Computed values

When the (110) facet of Ag2ZnGeTe4 (space group No. 82) (terminated by Te over AgZn, from the bulk band edges) is calculated with HSE, the ionization energy is 6.02 eV. We ran HSE on the (11-20) facet of 2H-SiC (terminated by SiC over SiC, from the bulk band edges) and found that its ionization energy is 6.22 eV. As measured, SiC (cubic, F-43m) has an ionisation energy of 7 eV (photoemission threshold). When the (101) facet of tetragonal AgTaO3 (terminated by O over AgTaO, from the bulk band edges) is calculated with r²SCAN, the ionization energy is 6.39 eV. We ran r²SCAN on the (100) surface of tetragonal ZrOS (space group P4/nmm) (ending in ZrOS over ZrOS, from the bulk band edges) and found that its ionization energy is 6.04 eV. We ran HSE on the (001) facet of stannite-type Ag2FeSnS4 (terminated by half a layer of Ag over 2 S, pattern: 2 of 2 that end so, from the bulk band edges) and found that its ionization energy is 5.71 eV. When the (110) surface of Gd3Y13O24 (space group C2) (ending in O over GdO, from the bulk band edges) is calculated with HSE, the ionization energy is 5.87 eV. We ran r2SCAN+rVV10 on the (210) facet of KSrPS4 (space group No. 62) (terminated by K over S, from the bulk band edges) and found that its ionization energy is 5.24 eV. When the (10-10) facet of BiB2O4F (space group No. 145) (terminated by O over BiF (out of BiF2) and B, from the bulk band edges) is calculated with HSE, the ionization energy is 8.43 eV. When the (20-1) facet of Ba2Cd(BO3)2 (space group No. 12) (terminated by O over B, from the bulk band edges) is calculated with r²SCAN, the ionization energy is 5.61 eV. When the (101) facet of BiOSe (space group No. 139) (terminated by Bi over O, from the bulk band edges) is calculated with r²SCAN, the ionization energy is 4.13 eV. When the (10-1) facet of Sr2SnSbAs (space group No. 11) (terminated by As over Sr, from the bulk band edges) is calculated with r2SCAN+rVV10, the ionization energy is 3.65 eV. We ran r2SCAN+U on the (10-1) facet of VP2O7 (space group No. 4) (terminated by O (out of 3 O) over O, P2O, 2 O (out of 3 O) and O, from the bulk band edges) and found that its ionization energy is 9.74 eV. We ran r²SCAN on the (101) surface of rutile SnO2 (space group P42/mnm) (ending in O over Sn, from the bulk band edges) and found that its ionization energy is 7.76 eV. When SnO2 (P42/mnm) is measured, the ionisation energy is 8.6 eV. We ran HSE on the (10-10) surface of Tl3PO4 (space group P63) (ending in Tl over O, from the bulk band edges) and found that its ionization energy is 5.49 eV. When the (010) facet of Ba2V2O7 (space group No. 2) (terminated by O over VO, from the bulk band edges) is calculated with HSE, the ionization energy is 7.90 eV. We ran r2SCAN+rVV10 on the (001) surface of MnAl2Te4 (space group I-42m) (ending in half a plane of Mn over 2 Te, from the bulk band edges) and found that its ionization energy is 5.92 eV. We ran HSE on the (110) facet of Cd3BeTe4 (space group No. 215) (terminated by Te over 2 Cd, from the bulk band edges) and found that its ionization energy is 5.68 eV. When the (010) facet of In4AsP3 (space group No. 38) (terminated by In2P2 over In2AsP, from the bulk band edges) is calculated with r2SCAN+rVV10, the ionization energy is 5.28 eV. When the (021) surface of ZnPdPt2O6 (space group Cmmm) (ending in 2 O over O, from the bulk band edges) is calculated with HSE, the ionization energy is 6.78 eV. We ran r²SCAN on the (101) surface of BaLa2PdO5 (space group P4/mbm) (ending in La over 2 O, from the bulk band edges) and found that its ionization energy is 3.84 eV. When the (101) facet of BaMn2As2 (space group No. 139) (terminated by As over Mn, from the bulk band edges) is calculated with r²SCAN, the ionization energy is 4.54 eV. We ran HSE on the (110) surface of BeGeAsP (space group I212121) (ending in P over BeGe, from the bulk band edges) and found that its ionization energy is 5.54 eV. We ran HSE on the (01-12) facet of FeIn(BO3)2 (space group No. 148) (terminated by half a layer of O over half a layer of B2O2, half a layer of O and FeIn, from the bulk band edges) and found that its ionization energy is 8.71 eV. When the (100) surface of Cs2CrO4 (space group Pnma) (ending in Cs over 2 O, O, Cr and O, from the bulk band edges) is calculated with r²SCAN, the ionization energy is 6.21 eV.